Computed values

At the r2SCAN level, the MnP-type NiSi(010) / 4 atomic planes of hcp Ti(0001) / bcc W(110) junction (films in order from the bottom, supercell of 3/12/13 surface cells, strained ≤ 2.9% to match, close-packed rows of each film at 13° then 0° to those of the film below) (remark: an idealized interface) shows an interface distance d_int between Ti and the top W of 2.33 Å and a smallest Ti–W nearest-neighbor distance at the interface with the upper W of 2.68 Å.
At the r2SCAN level, the fcc Ag(111) / fcc Ir(111) junction (listed from the bottom up, matched at 12:13 surface cells, strained by up to 1.3%, each crystal's close-packed rows turned from the last one's by 16°) (remark: an idealized interface) shows an interface distance d_int between the bottom Ag and top Ir slabs of 2.41 Å and a smallest nearest-neighbour Ag–Ir separation between the lower silver and upper iridium crystals of 2.84 Å.